Within DFT (r2SCAN), the (321) surface of Mo (Im-3m) is found to have an E_surf of 3.22 J/m2. Experimentally, Mo (Im-3m) has a mean surface energy of 2.6 J/m². The (10-11) surface of CaAs₂O₆ (P-31m, No. 162) was studied in r2SCAN+rVV10, where its ionization potential (IP) equals 7.40 eV. Within perturbation theory (r2SCAN), Pb₂HfSe₄ (Pbam, No. 55) (temperature: 900, bands: hse06, carriers: electrons, doping: 19) is found to have an electronic relative permittivity εel provided to AMSET of 10.4. Within DFT (r2SCAN), ordered Ga₀.₅Al₁.₅S₃ (Pc, No. 7) is found to have a crystal density of 2.60 g/cm^3, a decomposition energy (negative if stable) of 5 meV atom⁻¹ and an energy of cohesion of 4.27 eV/atom.